[HSE06+D3(BJ)] W2S3Te in P3m1, +2% uniaxial strain along [11-20]: calculated minimum direct energy gap = 1.233 eV
[r²SCAN+D3(BJ)-ATM] MgCd3Te4 in P3m1: lowest optical phonon frequency at Γ (imaginary shown as negative) = 23.78 cm⁻¹, mean clamped-ion dielectric constant = 6.611, directionally averaged long-wavelength refractive index = 2.571
[GGA-PBEsol] monoclinic Cs₂PbZn₂Se₃S in Cm, no. 8: hole effective mass (harmonic mean over directions) = 0.988 m_0, modulus of rigidity (Hill average) = 16.11 GPa, Hill Young's modulus EH = 40.22 GPa, Poisson's ratio (Voigt–Reuss–Hill average) = 0.249, polycrystalline longitudinal elastic wave velocity vl = 2.942 km/s
[HSE] hexagonal ScGaAl in P-6m2, no. 187 (remark: doubtful: it includes the strain energy of another functional's geometry): formation energy from the elements = -0.58 eV atom⁻¹
[r²SCAN] orthorhombic In₂Al₂P₃As in Amm2, no. 38: mean atomic volume = 23.6 A^3/atom
[HSE] Cd2Mg3S2Te3 in R3m, -1% biaxial strain in the (0001) plane: calculated minimum direct energy gap = 1.448 eV, ΔE vs. the undeformed cell = 1.475 meV per atom, avg. in-plane stress (+ = tension) = -0.794 GPa
[HSE] tetragonal Sc₃AgIn₂ in P4/mmm, no. 123: mean atomic volume = 21.7 A^3/atom
[RPA@r²SCAN] ZrTiNiSi3 in Amm2: formation energy from the elements = -0.47 eV atom⁻¹
[PET-OMAD-S (machine-learned potential)] tetragonal Ge₃Si in P-4m2, no. 115, +1.5% uniaxial strain along [001]: mean atomic volume = 22.1 A^3/atom
[BEEF-vdW] monoclinic SnTiTe₄ in P2/m, no. 10, at 1.5 GPa: mean atomic volume = 30.3 A^3/atom
[HSE] orthorhombic InAl₃P₂As₂ in Amm2, no. 38: mean atomic volume = 22.9 A^3/atom
[DFT-LDA] tetragonal Ba₂CdSe₂F₂ in P-4m2, no. 115 (remark: without LO-TO splitting): highest-frequency Γ mode without LO–TO splitting = 300 cm⁻¹
[r²SCAN] rhombohedral InBPSb in R3m, no. 160: density of states within about 0.2 eV of the Fermi energy = 0.227 states/eV per atom
[rVV10] monoclinic Zn₂F₃I in Cm, no. 8: lowest optical phonon frequency at Γ (imaginary shown as negative) = -27.79 cm⁻¹
[rVV10] monoclinic Y₂O₂IBr in C2/m, no. 12: electron effective mass = 1.11 m_0
[r²SCAN] cubic Ni₃Al in Fm-3m, no. 225: density ρ = 7.665 g/cm^3, average nearest-neighbor distance ⟨dNN⟩ = 2.427 Å, lattice parameter along the a axis = 5.604 Å, average Ni-site bond length (8 nearest neighbors) = 2.427 Å [expt.: Ni3Al (Pm-3m): density = 7.5 g/cm³]
[HSE] monoclinic Ti₂MoZr₆N₃ in C2/m, no. 12: mean atomic volume = 16.7 A^3/atom
[HISS] rhombohedral In₂Al₅As₄Bi₃ in R3m, no. 160, -0.8% uniaxial strain along [1-100]: calculated band-gap energy = 0.00 eV
[r²SCAN] triclinic BaBTe₃ in P1, no. 1: hole effective mass (harmonic mean over directions) = 1.144 m_0, modulus of rigidity (Hill average) = 7.41 GPa, Hill Young's modulus EH = 19.59 GPa, Poisson's ratio (Voigt–Reuss–Hill average) = 0.322, polycrystalline longitudinal elastic wave velocity vl = 2.419 km/s
[PET-MAD-S 1.6 (machine-learned potential)] tetragonal CuCd₂GaSe₄ in I-4, no. 82: formation energy from the elements = -0.66 eV atom⁻¹
[GGA-PBEsol] monoclinic BaSrBi₂S₅ in Cm, no. 8, +3.6% shear strain between [100] and [010]: lowest optical phonon frequency at Γ (imaginary shown as negative) = 57.99 cm⁻¹, mean clamped-ion dielectric constant = 9.750, directionally averaged long-wavelength refractive index = 3.122
[GGA-PBEsol] tetragonal MgGeN₂ in I-42d, no. 122: elastic constant C13 = 135.6 GPa, elastic constant C33 = 176.2 GPa, elastic constant C44 = 134.7 GPa, Poisson's ratio (Voigt–Reuss–Hill average) = 0.283, polycrystalline longitudinal elastic wave velocity vl = 7.691 km/s, transverse wave speed cT in a polycrystalline solid = 4.229 km/s
[GGA-PBEsol] orthorhombic HfMoZrCN₂ in Cmcm, no. 63: calculated band-gap energy = 0.00 eV
[r²SCAN] hexagonal TaZrVN₃ in P-6, no. 174, on the lattice of TaNbVN3: ρ(300 K) = 49.4 μΩ cm